Sr2AsCl (C2/c) by G0W0@r²SCAN (with r²SCAN's spin-orbit coupling added) → computed direct QP gap (G₀W₀+SOC) 2.57 eV, computed energy of the minimum direct gap above E_g in G₀W₀ with SO coupling 0.00 eV
hexagonal BiPO4 by G0W0@r²SCAN (with r²SCAN's spin-orbit coupling added) → computed direct QP gap (G₀W₀+SOC) 5.99 eV, computed energy of the minimum direct gap above E_g in G₀W₀ with SO coupling 0.11 eV
NaCaI3 (R3c) by G0W0@r²SCAN (with r²SCAN's spin-orbit coupling added) → computed direct QP gap (G₀W₀+SOC) 6.04 eV, computed energy of the minimum direct gap above E_g in G₀W₀ with SO coupling 0.00 eV
Sr2LuSbO6 (R-3) by G0W0@r²SCAN (with r²SCAN's spin-orbit coupling added) → computed direct QP gap (G₀W₀+SOC) 6.19 eV, computed energy of the minimum direct gap above E_g in G₀W₀ with SO coupling 0.13 eV
Te3Cl2 (P2_1/c) by G0W0@r²SCAN (with r²SCAN's spin-orbit coupling added) → computed direct QP gap (G₀W₀+SOC) 2.03 eV, computed energy of the minimum direct gap above E_g in G₀W₀ with SO coupling 0.02 eV
LiCdBS3 (P-6) by G0W0@r²SCAN (with r²SCAN's spin-orbit coupling added) → computed direct QP gap (G₀W₀+SOC) 2.29 eV, computed energy of the minimum direct gap above E_g in G₀W₀ with SO coupling 0.00 eV
Na4HgP2 (R-3m) by G0W0@r²SCAN (with r²SCAN's spin-orbit coupling added) → computed direct QP gap (G₀W₀+SOC) 2.30 eV, computed energy of the minimum direct gap above E_g in G₀W₀ with SO coupling 0.24 eV
SbAsO4 (P2_1/m) by G0W0@r²SCAN (with r²SCAN's spin-orbit coupling added) → computed direct QP gap (G₀W₀+SOC) 5.89 eV, computed energy of the minimum direct gap above E_g in G₀W₀ with SO coupling 0.25 eV
BiTeO3F (P2_1) by G0W0@r²SCAN (with r²SCAN's spin-orbit coupling added) → computed direct QP gap (G₀W₀+SOC) 4.64 eV, computed energy of the minimum direct gap above E_g in G₀W₀ with SO coupling 0.18 eV
Cs2AgI (Fm-3m) by G0W0@r²SCAN (with r²SCAN's spin-orbit coupling added) → computed direct QP gap (G₀W₀+SOC) 3.73 eV, computed energy of the minimum direct gap above E_g in G₀W₀ with SO coupling 0.21 eV
Ra2P2Se6 (R-3m) by G0W0@r²SCAN (with r²SCAN's spin-orbit coupling added) → computed direct QP gap (G₀W₀+SOC) 2.62 eV, computed energy of the minimum direct gap above E_g in G₀W₀ with SO coupling 0.29 eV
Tl2PbI4 (Cmmm) by G0W0@r²SCAN (with r²SCAN's spin-orbit coupling added) → computed direct QP gap (G₀W₀+SOC) 2.60 eV, computed energy of the minimum direct gap above E_g in G₀W₀ with SO coupling 0.00 eV
AgVF6 (R-3) by G0W0@r²SCAN (with r²SCAN's spin-orbit coupling added) → computed direct QP gap (G₀W₀+SOC) 3.04 eV, computed energy of the minimum direct gap above E_g in G₀W₀ with SO coupling 0.00 eV
LiBiCl4 (P-1) by G0W0@r²SCAN (with r²SCAN's spin-orbit coupling added) → computed direct QP gap (G₀W₀+SOC) 4.60 eV, computed energy of the minimum direct gap above E_g in G₀W₀ with SO coupling 0.23 eV
LiZn2BS4 (Pmn21) by G0W0@r²SCAN (with r²SCAN's spin-orbit coupling added) → computed direct QP gap (G₀W₀+SOC) 4.83 eV, computed energy of the minimum direct gap above E_g in G₀W₀ with SO coupling 0.09 eV
Ca2ScNbO6 (C2/m) by G0W0@r²SCAN (with r²SCAN's spin-orbit coupling added) → computed direct QP gap (G₀W₀+SOC) 5.25 eV, computed energy of the minimum direct gap above E_g in G₀W₀ with SO coupling 0.05 eV
SnIBr (Pnma) by G0W0@r²SCAN (with r²SCAN's spin-orbit coupling added) → computed direct QP gap (G₀W₀+SOC) 3.40 eV, computed energy of the minimum direct gap above E_g in G₀W₀ with SO coupling 0.00 eV
KGeIO6 (P312) by G0W0@r²SCAN (with r²SCAN's spin-orbit coupling added) → computed direct QP gap (G₀W₀+SOC) 5.84 eV, computed energy of the minimum direct gap above E_g in G₀W₀ with SO coupling 0.13 eV
tetragonal TlSe by G0W0@r²SCAN (with r²SCAN's spin-orbit coupling added) → computed direct QP gap (G₀W₀+SOC) 1.34 eV, computed energy of the minimum direct gap above E_g in G₀W₀ with SO coupling 0.42 eV
HgCrO4 (Cmcm) by G0W0@r²SCAN (with r²SCAN's spin-orbit coupling added) → computed direct QP gap (G₀W₀+SOC) 2.87 eV, computed energy of the minimum direct gap above E_g in G₀W₀ with SO coupling 0.00 eV
KNa2BiF6 (R3) by G0W0@r²SCAN (with r²SCAN's spin-orbit coupling added) → computed direct QP gap (G₀W₀+SOC) 7.86 eV, computed energy of the minimum direct gap above E_g in G₀W₀ with SO coupling 0.04 eV
K2ZrTeO6 (Fm-3m) by G0W0@r²SCAN (with r²SCAN's spin-orbit coupling added) → computed direct QP gap (G₀W₀+SOC) 4.91 eV, computed energy of the minimum direct gap above E_g in G₀W₀ with SO coupling 0.05 eV
cubic K2LiAlH6 by G0W0@r²SCAN (without spin-orbit coupling, for such light atoms) → computed direct QP gap (G₀W₀+SOC) 5.67 eV, computed energy of the minimum direct gap above E_g in G₀W₀ with SO coupling 0.51 eV
Sr3H3I2Br (Pmm2) by G0W0@r²SCAN (with r²SCAN's spin-orbit coupling added) → computed direct QP gap (G₀W₀+SOC) 5.44 eV, computed energy of the minimum direct gap above E_g in G₀W₀ with SO coupling 0.11 eV